Computed values

| crystal | symmetry | case | theory | defect formation energy [eV] |
|---|---|---|---|---|
| In5As3Se3 | P31m | neutral Se vacancy, Se-rich | DFT (r2SCAN) | 2.30 |
| hexagonal ScTaN2 | P63/mmc | neutral N vacancy, μ_N at the N-rich limit | DFT (r2SCAN) | 4.58 |
| trigonal Ti2WO6 | P-31m | neutral O vacancy, μ_O at the O-rich limit | DFT (r2SCAN) | 6.11 |
| rhombohedral KIrS2 | R-3m | neutral S vacancy, μ_S at the S-rich limit | DFT (r2SCAN) | 3.25 |
| stibnite-type BiSbSe3 | - | neutral Sb vacancy, μ_Sb at the Sb-rich limit | r2SCAN+rVV10 | 2.14 |
| rhombohedral lanthanum formate | R3m | neutral O vacancy, μ_O at the O-rich limit | DFT (r2SCAN) | 5.40 |
| monoclinic barium tellurate | P21/c | neutral O vacancy, μ_O at the O-rich limit | DFT (r2SCAN) | 2.02 |
| arsenopyrite-type RuSbTe | P21/c | neutral Te vacancy, μ_Te at the Te-rich limit | r2SCAN+rVV10 | 4.03 |
| tetragonal Ag2MgGeTe4 | I-42m | neutral Ag vacancy, μ_Ag at the Ag-rich limit | DFT (r2SCAN) | 0.41 |
| tetragonal Ba2CuScO4 | P4/mmm | neutral O vacancy, μ_O at the O-rich limit | DFT (r2SCAN) | 4.94 |
| trigonal SrIr2O6 | P-31m | neutral O vacancy, μ_O at the O-rich limit | DFT (r2SCAN) | 2.95 |
| orthorhombic Ho2CuS | Cmcm | neutral Cu vacancy, μ_Cu at the Cu-rich limit | DFT (r2SCAN) | 1.14 |